Simulation summary

At the r2SCAN+rVV10 level, an unsupported (110) nanosheet comprising 8 cationic layers of orthorhombic Pca21-HfO2 (polarization along c, HCl adsorbed on both sides, 3 per side per 36 Å² surface cell) (remark: not checked against measurements; some molecules are loosely bound and turn easily; sensitive to the arrangement of H) shows a mean bond length of Cl bound to 1 cation (at the face with the lower vacuum level) of 2.40 Å, a mean Bader charge of Cl bound to 1 cation (at the face with the lower vacuum level) of -0.64 e, a ⟨d_M–Cl⟩ for μ_2-Cl at the lower-E_vac surface of 2.61 Å, a ⟨q_Bader⟩ of Cl bound to 2 cations at the lower-E_vac surface of -0.67 e, a ⟨d_M–O⟩ for μ_3-O at the lower-E_vac surface of 2.07 Å and a ⟨q_Bader⟩ of O bound to 3 cations at the lower-E_vac surface of -1.30 e.
According to r2SCAN+rVV10, an unsupported (011) nanosheet comprising 8 cationic layers of orthorhombic Pca21-ZrO2 (polar axis [001], adsorbates: Cl⁻ (positive face) and H⁺ (negative face), 1 each per 38 Å²) (remark: not checked against measurements) has a mean bond length of Cl bound to 1 cation (at the polarization's positive face) of 2.38 Å, a mean Bader charge of Cl bound to 1 cation (at the polarization's positive face) of -0.64 e, a ⟨M–O⟩ bond length of 2-coordinated O at the positive polar (P⁺) termination of 1.98 Å, an average Bader charge of O_2c on the P+ surface of -1.25 e, a ⟨M–O⟩ bond length of 3-coordinated O at the positive polar (P⁺) termination of 2.11 Å and an average Bader charge of O_3c on the P+ surface of -1.29 e.
At the r2SCAN+rVV10 level, a free-standing (11-20) film of 10 cation layers cut from wurtzite (P63mc) GaN (with 1 HCl taken up on each face per 29 Å² cell) (remark: not checked against measurements) shows a ⟨d(Cl–cation)⟩ for surface Cl bound to 1 cation of 2.19 Å, a mean Bader charge on surface chlorine atoms coordinated to 1 cation of -0.63 e, a mean bond length of surface nitrogen with 3 cation neighbours of 1.85 Å, an average net atomic charge (Bader) of surface nitrogen with 3 cation neighbors of -1.53 e, an average M–NH bond length for surface NH coordinated to 3 cations of 1.94 Å and a mean net Bader charge of NH bridging 3 cations at the surface of -1.04 e.
At the r2SCAN+rVV10 level, the 12-cation-layer α-Al2O3(10-10) slab (corundum, R-3c) in vacuum (planes indexed using lattice constants 4.8, 4.8, 13.0 Å, after adsorption of 3 HCl on each face of the 62 Å² cell) (remark: not checked against measurements) shows a ⟨d(Cl–cation)⟩ for surface Cl bound to 1 cation of 2.19 Å, a mean Bader charge on surface chlorine atoms coordinated to 1 cation of -0.80 e, a mean bond length of surface chlorine with 2 cation neighbours of 2.45 Å, an average net atomic charge (Bader) of surface chlorine with 2 cation neighbors of -0.80 e, a mean bond length of surface oxygen with 3 cation neighbours of 1.82 Å and an average net atomic charge (Bader) of surface oxygen with 3 cation neighbors of -1.64 e.
At the r2SCAN+rVV10 level, a free-standing (112) film of 6 cation layers cut from anatase (I41/amd) TiO2 (with 1 HCl taken up on each face per 29 Å² cell) (remark: not checked against measurements) shows a ⟨d(Cl–cation)⟩ for surface Cl bound to 1 cation of 2.34 Å, a mean Bader charge on surface chlorine atoms coordinated to 1 cation of -0.61 e, a mean bond length of surface oxygen with 2 cation neighbours of 1.82 Å, an average net atomic charge (Bader) of surface oxygen with 2 cation neighbors of -1.02 e, a mean bond length of surface oxygen with 3 cation neighbours of 1.96 Å and an average net atomic charge (Bader) of surface oxygen with 3 cation neighbors of -1.15 e.
At the r2SCAN+rVV10 level, a free-standing Hf0.5Zr0.5O2 slab (parent phase: monoclinic P21/c, orientation: (001), cation layers: 6) (Hf and Zr on alternate atomic planes, top and bottom surfaces each with 1 × (2 Cl in place of one O) per 27 Å² cell) (remark: not checked against measurements) shows a mean bond length of Cl bound to 1 cation (at the face with the higher vacuum level) of 2.38 Å, a mean Bader charge of Cl bound to 1 cation (at the face with the higher vacuum level) of -0.63 e, an average metal–chlorine bond distance for Cl bonded to 2 cations on the side with the higher vacuum level of 2.64 Å, an average net Bader charge of Cl with 2 cation neighbors at the face with the higher E_vac of -0.66 e, an average metal–oxygen bond distance for O bonded to 3 cations on the side with the higher vacuum level of 2.12 Å and an average net Bader charge of O with 3 cation neighbors at the face with the higher E_vac of -1.28 e.